ωB97X-D3(BJ) run on gaseous Mo(NtBu)2(NMe2)2, name: bis(tert-butylimido)bis(dimethylamido)molybdenum finished: zero point energy (ZPE) = 11.417 eV
ωB97X-D3(BJ) run on gaseous Me2O, name: dimethyl ether finished: zero point energy (ZPE) = 2.185 eV
ωB97X-D3(BJ) run on gaseous RuBr2(CO)3, name: dibromotricarbonylruthenium finished: zero point energy (ZPE) = 0.763 eV
ωB97X-D3(BJ) run on gaseous BH(CO), name: carbonylhydridoboron finished: zero point energy (ZPE) = 0.485 eV, ω_min (harmonic) = 398 1/cm, maximum harmonic wavenumber ν̃_max = 2879 1/cm
ωB97X-D3(BJ) run on gaseous Pt(MeCp)Me3⁻, doublet, rearranged, anion of: trimethyl(methylcyclopentadienyl)platinum finished: zero point energy (ZPE) = 5.932 eV
ωB97X-D3(BJ) run on gaseous HfCp2Me, name: bis(cyclopentadienyl)(methyl)hafnium finished: zero point energy (ZPE) = 5.550 eV
ωB97X-D3(BJ) run on gaseous InCl(NMe2)⁺, singlet, in loosely held pieces, cation of: chloro(dimethylamido)indium finished: zero point energy (ZPE) = 2.294 eV
ωB97X-D3(BJ) run on gaseous GaMeBr2, name: dibromo(methyl)gallium finished: zero point energy (ZPE) = 1.036 eV, ω_min (harmonic) = 36 1/cm, maximum harmonic wavenumber ν̃_max = 3182 1/cm
ωB97X-D3(BJ) run on gaseous Si(OtBu)⁻, triplet, anion of: (tert-butoxo)silicon finished: zero point energy (ZPE) = 3.411 eV
ωB97X-D3(BJ) run on gaseous AlPhCl⁺, singlet, cation of: chloro(phenyl)aluminium finished: zero point energy (ZPE) = 2.544 eV
ωB97X-D3(BJ) run on gaseous TaO(OMe)⁻, doublet, anion of: methoxooxotantalum finished: zero point energy (ZPE) = 1.179 eV, ω_min (harmonic) = 53 1/cm, maximum harmonic wavenumber ν̃_max = 3043 1/cm
ωB97X-D3(BJ) run on gaseous GaF2Br⁻, doublet, anion of: bromodifluorogallium finished: zero point energy (ZPE) = 0.114 eV
ωB97X-D3(BJ) run on gaseous FeMe, name: methyliron finished: zero point energy (ZPE) = 0.933 eV, ω_min (harmonic) = 532 1/cm, maximum harmonic wavenumber ν̃_max = 3142 1/cm
ωB97X-D3(BJ) run on gaseous HfEt(NMe2)3, name: tris(dimethylamido)(ethyl)hafnium finished: zero point energy (ZPE) = 8.424 eV
ωB97X-D3(BJ) run on gaseous Si(OMe)2(OEt)⁻, singlet, anion of: ethoxodimethoxosilicon finished: zero point energy (ZPE) = 4.206 eV
ωB97X-D3(BJ) run on gaseous Ru(MeCp)2⁺, doublet, cation of: bis(methylcyclopentadienyl)ruthenium finished: zero point energy (ZPE) = 6.184 eV
ωB97X-D3(BJ) run on gaseous InO(OH), name: hydroxooxoindium finished: zero point energy (ZPE) = 0.403 eV
ωB97X-D3(BJ) run on gaseous GaCl2(OCH2CF3)⁻, doublet, anion of: dichloro(2,2,2-trifluoroethoxo)gallium finished: zero point energy (ZPE) = 1.338 eV
ωB97X-D3(BJ) run on gaseous SnCl2(SMe2)⁺, doublet, cation of: dichloro(dimethyl sulfide)tin finished: zero point energy (ZPE) = 2.199 eV
ωB97X-D3(BJ) run on gaseous TeH(NEtMe)⁻, doublet, in loosely held pieces, anion of: (ethylmethylamido)hydridotellurium finished: zero point energy (ZPE) = 3.059 eV
ωB97X-D3(BJ) run on gaseous ReO3(OH)⁻, doublet, anion of: hydroxotrioxorhenium finished: zero point energy (ZPE) = 0.627 eV, ω_min (harmonic) = 178 1/cm, maximum harmonic wavenumber ν̃_max = 3762 1/cm
ωB97X-D3(BJ) run on gaseous SnCl2(NH3)⁻, doublet, in loosely held pieces, anion of: amminedichlorotin finished: zero point energy (ZPE) = 1.032 eV, ω_min (harmonic) = 35 1/cm, maximum harmonic wavenumber ν̃_max = 3589 1/cm
ωB97X-D3(BJ) run on gaseous W(OMe)4⁻, doublet, anion of: tetramethoxotungsten finished: zero point energy (ZPE) = 4.509 eV
ωB97X-D3(BJ) run on gaseous HfI(NMe2)2⁺, singlet, cation of: bis(dimethylamido)iodohafnium finished: zero point energy (ZPE) = 4.514 eV